First-principles data

According to HSE06, In_{Y} in YZrN2 in No. 123 (site fraction 1/8) has a density of states within about 0.4 eV of the Fermi level of 0.180 states/eV per atom.
At the r2SCAN+SOC level, the (0001) face of Pt2Au in No. 164 (13.9 Å thick layer) shows a density of states within about 0.2 eV of the Fermi level of 0.946 states/eV per atom.
According to r2SCAN+rVV10, TaB2 in I41/amd has an energy of formation of -0.7 eV/atom. Experiment gives TaB2 (hexagonal, P6/mmm) a formation enthalpy of -209.2 kJ/mol (298 K).
According to rev-vdW-DF2, the (100) face of ScPtAg in No. 129 (8.7 Å thick layer) (remark: doubtful: it includes the strain energy of another functional's geometry) has a surface energy of 1.7 J/m2.
According to HSE06, Na3Ca3InP4 in No. 186 has a computed widest gap near the Fermi level of 1.662 eV and a computed gap between filled and empty levels of 1.662 eV.
At the r2SCAN+D3(BJ) level, the (10-10) surface of Y2SiSe in R-3m (7.0 Å film) shows a surface energy of 1.7 J/m2.
At the MS0 level, a (110)-oriented film of ordered NbW0.5Mo0.5 (~9 Å thick) shows a work function of 4.5 eV.
According to vdW-DF-C09, the (110) surface of SnGe5 in Cmc21 (12.3 Å film, hydrogen-capped) has a computed band gap of 0.8 eV.
According to r2SCAN, a (110)-oriented film of Ca3Ga4Si2 (thickness: approx. 8 Å, indexing: ordered cell) has a work function of 4.1 eV.
At the PBEsol level, the (111) face of Ti6In2O in No. 225 (14.3 Å thick layer) shows a surface energy of 2.1 J/m2.
At the PBEsol level, the (100) face of NiBiTe in No. 31 (11.9 Å thick layer) shows a surface energy of 0.7 J/m2.
At the PBEsol level, the (110) face of CaTi2Ir3 in No. 123 (8.6 Å thick layer) shows a computed band gap of 0.0 eV.
According to PBEsol, the (110) face of Fe2PtPdNi2 in No. 123 (5.6 Å thick layer) has a surface energy of 2.3 J/m2.
According to LDA, the (001) surface of CsBeF3 in P212121 (6.5 Å film) has an ionization energy of 7.4 eV.
At the HSE06 level, a neutral Cs interstitial in Cs2MoF5 in P4/mmm (32-atom cell) (remark: doubtful) shows a net spin moment of the cell of 0.000 μB and a largest spin moment on one atom of 2.681 μB.
At the PBEsol level, Au3In2Bi2 in No. 12 shows an energy of formation of -0.1 eV/atom.
At the r2SCAN level, W_{Ge} in In2Ge2O7 in No. 227 (site fraction 1/8) shows a substitution energy of 0.5 eV.
According to HSE06, C15 NbCr2 in No. 227 has an energy of formation of 0.7 eV/atom. Experimentally, it has a formation enthalpy of -20.9 kJ/mol, or -0.0722 eV/atom.
According to r2SCAN+D3(BJ), a two-dimensional crystal of Hf2ZrSe4Te2 in No. 8 (N = 2 layers) has an electron affinity of 4.9 eV.
According to PBEsol, substitutional bismuth on the iridium site in Cr₃Ir intermetallic in No. 223 (1 of 8 replaced) has a substitution energy of 2.7 eV.
At the HSE06 level, Nb3SnS6 in P6322 shows a density of states within about 0.4 eV of the Fermi level of 0.255 states/eV per atom.
According to HSE06, the (100) face of trirutile NiSb2O6 (4.7 Å thick layer) has a mean distance to the nearest neighbour of 1.923 Å, a distance between the film's outermost nuclei of 4.402 Å and a shortest distance between two atoms of 1.863 Å.
According to HSE06, KBiO2 in No. 15 has a shortest distance between two atoms of 2.069 Å.
At the r2SCAN+rVV10 level, neutral H_{i} in Sn2GeS2Se4 in No. 156 (36-atom cell, μi = μi(pure element)) (remark: doubtful: it includes the strain energy of another functional's geometry) shows a defect formation energy of -0.1 eV.
According to HSE06, CrB-type SrGe has a computed band gap of 0.0 eV.
At the LDA level, Sb_{Nb} in Ta2NbMoSe8 in No. 187 (site fraction 1/4) (remark: doubtful: the cells may differ in a second way, such as a distortion that only some of them made, so their differences needn't come from the stated change) shows a density of states within about 0.4 eV of the Fermi level of 0.496 states/eV per atom.
At the r2SCAN+rVV10 level, CaMnIrGe2 in No. 119 shows a density of states within about 0.2 eV of the Fermi level of 0.336 states/eV per atom, a spin polarisation near the Fermi level of 9.79 % and a largest spin moment on one atom of 3.299 μB.
According to optB88-vdW, a neutral H interstitial in HfSnS2Te2 in P-3m1 (24-atom cell) has a density of states within about 0.4 eV of the Fermi level of 0.284 states/eV per atom.
At the r2SCAN level, the (11-20) surface of Sc2InSe in R-3m (3.6 Å film) shows a surface energy of 1.1 J/m2.
According to r2SCAN+rVV10, Hg_{Ga} (site 2 of 2) in CdGa4O7 in No. 15 (site fraction 1/8) has a net spin moment of the cell of 1 μB and a largest spin moment on one atom of 0.465 μB.
At the PBEsol level, NbFe3Ga2 in No. 164 shows a bulk modulus of 219 GPa.
According to TM, Zr6V5BiC2 in Cm (close pair) (remark: doubtful: it includes the strain energy of another functional's geometry) has an interaction energy of the pair (negative for attraction) of 0.140 eV.